Calculated properties

Formula & Symmetry & System & Method & Result & measured \\
\hline
wurtzite-stannite Cu$_{2}$MgSiSe$_{4}$ & - & - & Boltzmann equation in r²SCAN & isotropic average of the lattice thermal conductivity at 300 K at the r2SCAN level 3.5 W/mK & - \\
LiMgAlH$_{6}$ & #150 & temperature: 300 & Boltzmann equation in r²SCAN & isotropic average of the lattice thermal conductivity at 300 K at the r2SCAN level 10.6 W/mK; lowest directional κ$_{L}$ at 300 K (r2SCAN, phonon BTE) 10.07 W/mK; r2SCAN Boltzmann-transport lattice thermal conductivity anisotropy (highest/lowest direction) at 300 K 1.15; mean relative phonon linewidth at 300 K (BTE, r2SCAN) 1.4 %; ratio of coherence conductivity κ$_{c}$ to total lattice thermal conductivity κ$_{L}$ at 300 K (BTE with the r2SCAN functional) 4 % & - \\
scheelite-type potassium perrhenate & - & temperature: 300 & Boltzmann equation in r²SCAN & isotropic average of the lattice thermal conductivity at 300 K at the r2SCAN level 0.95 W/mK & - \\
Cs3Na2TaO5 & C2/c & temperature: 300 & Boltzmann equation in r²SCAN & isotropic average of the lattice thermal conductivity at 300 K at the r2SCAN level 0.72 W/mK; lowest directional κ$_{L}$ at 300 K (r2SCAN, phonon BTE) 0.49 W/mK; r2SCAN Boltzmann-transport lattice thermal conductivity anisotropy (highest/lowest direction) at 300 K 1.99; mean relative phonon linewidth at 300 K (BTE, r2SCAN) 8.0 %; ratio of coherence conductivity κ$_{c}$ to total lattice thermal conductivity κ$_{L}$ at 300 K (BTE with the r2SCAN functional) 39 % & - \\
Li$_{2}$LuON & #156 & temperature: 300 & Boltzmann equation in r²SCAN & isotropic average of the lattice thermal conductivity at 300 K at the r2SCAN level 8.7 W/mK; lowest directional κ$_{L}$ at 300 K (r2SCAN, phonon BTE) 5.66 W/mK; r2SCAN Boltzmann-transport lattice thermal conductivity anisotropy (highest/lowest direction) at 300 K 1.81; mean relative phonon linewidth at 300 K (BTE, r2SCAN) 2.7 %; ratio of coherence conductivity κ$_{c}$ to total lattice thermal conductivity κ$_{L}$ at 300 K (BTE with the r2SCAN functional) 3 % & - \\
Li$_{4}$TiGeO$_{6}$ & #8 & temperature: 300 & Boltzmann equation in r²SCAN & isotropic average of the lattice thermal conductivity at 300 K at the r2SCAN level 11.2 W/mK; lowest directional κ$_{L}$ at 300 K (r2SCAN, phonon BTE) 9.28 W/mK; r2SCAN Boltzmann-transport lattice thermal conductivity anisotropy (highest/lowest direction) at 300 K 1.49; mean relative phonon linewidth at 300 K (BTE, r2SCAN) 1.5 %; ratio of coherence conductivity κ$_{c}$ to total lattice thermal conductivity κ$_{L}$ at 300 K (BTE with the r2SCAN functional) 3 % & - \\
Nd3NbO7 & C2221 & temperature: 300 & Boltzmann equation in r²SCAN & isotropic average of the lattice thermal conductivity at 300 K at the r2SCAN level 2.77 W/mK; lowest directional κ$_{L}$ at 300 K (r2SCAN, phonon BTE) 1.94 W/mK; r2SCAN Boltzmann-transport lattice thermal conductivity anisotropy (highest/lowest direction) at 300 K 2.03; mean relative phonon linewidth at 300 K (r2SCAN) 3.5 %; ratio of coherence conductivity κ$_{c}$ to total lattice thermal conductivity κ$_{L}$ at 300 K (BTE with the r2SCAN functional) 21 % & - \\
titania-II & #60 & temperature: 300 & Boltzmann equation in r²SCAN & isotropic average of the lattice thermal conductivity at 300 K at the r2SCAN level 7.6 W/mK; lowest directional κ$_{L}$ at 300 K (r2SCAN, phonon BTE) 5.42 W/mK; r2SCAN Boltzmann-transport lattice thermal conductivity anisotropy (highest/lowest direction) at 300 K 1.68; mean relative phonon linewidth at 300 K (BTE, r2SCAN) 2.7 %; ratio of coherence conductivity κ$_{c}$ to total lattice thermal conductivity κ$_{L}$ at 300 K (BTE with the r2SCAN functional) 10 % & TiO2 (phase not stated): thermal conductivity = 8 W/(m K) (ceramic, 298 K) \\
Rb$_{3}$CrN$_{3}$ & #12 & temperature: 300 & Boltzmann equation in r²SCAN & isotropic average of the lattice thermal conductivity at 300 K at the r2SCAN level 1.07 W/mK & - \\
lithium hexafluorohafnate & #162 & temperature: 300 & Boltzmann equation in r²SCAN & isotropic average of the lattice thermal conductivity at 300 K at the r2SCAN level 3.3 W/mK; lowest directional κ$_{L}$ at 300 K (r2SCAN, phonon BTE) 3.01 W/mK; r2SCAN Boltzmann-transport lattice thermal conductivity anisotropy (highest/lowest direction) at 300 K 1.25; mean relative phonon linewidth at 300 K (BTE, r2SCAN) 5.1 %; ratio of coherence conductivity κ$_{c}$ to total lattice thermal conductivity κ$_{L}$ at 300 K (BTE with the r2SCAN functional) 12 % & - \\
K$_{3}$TmU$_{3}$O$_{12}$ & #166 & temperature: 300 & Boltzmann equation in r²SCAN & isotropic average of the lattice thermal conductivity at 300 K at the r2SCAN level 3.01 W/mK; lowest directional κ$_{L}$ at 300 K (r2SCAN, phonon BTE) 2.89 W/mK; r2SCAN Boltzmann-transport lattice thermal conductivity anisotropy (highest/lowest direction) at 300 K 1.13; mean relative phonon linewidth at 300 K (r2SCAN) 4.1 %; ratio of coherence conductivity κ$_{c}$ to total lattice thermal conductivity κ$_{L}$ at 300 K (BTE with the r2SCAN functional) 21 % & - \\
LuPaO4 & R-3m & temperature: 300 & Boltzmann equation in r²SCAN & isotropic average of the lattice thermal conductivity at 300 K at the r2SCAN level 6.9 W/mK; lowest directional κ$_{L}$ at 300 K (r2SCAN, phonon BTE) 6.52 W/mK; r2SCAN Boltzmann-transport lattice thermal conductivity anisotropy (highest/lowest direction) at 300 K 1.10; mean relative phonon linewidth at 300 K (BTE, r2SCAN) 3.2 %; ratio of coherence conductivity κ$_{c}$ to total lattice thermal conductivity κ$_{L}$ at 300 K (BTE with the r2SCAN functional) 8 % & - \\
CsSbO$_{2}$ & #15 & temperature: 300 & Boltzmann equation in r²SCAN & isotropic average of the lattice thermal conductivity at 300 K at the r2SCAN level 1.38 W/mK & - \\
SrAu2O4 & I41/a & - & Boltzmann equation in r²SCAN & isotropic average of the lattice thermal conductivity at 300 K at the r2SCAN level 14.69 W/mK & - \\
hafnium titanate & #29 & temperature: 300 & Boltzmann equation in r²SCAN & isotropic average of the lattice thermal conductivity at 300 K at the r2SCAN level 2.6 W/mK; lowest directional κ$_{L}$ at 300 K (r2SCAN, phonon BTE) 1.89 W/mK; r2SCAN Boltzmann-transport lattice thermal conductivity anisotropy (highest/lowest direction) at 300 K 1.57; mean relative phonon linewidth at 300 K (r2SCAN) 2.7 %; ratio of coherence conductivity κ$_{c}$ to total lattice thermal conductivity κ$_{L}$ at 300 K (BTE with the r2SCAN functional) 25 % & - \\
LuAlCO & #156 & - & Boltzmann equation in r²SCAN & isotropic average of the lattice thermal conductivity at 300 K at the r2SCAN level 20.1 W/mK & - \\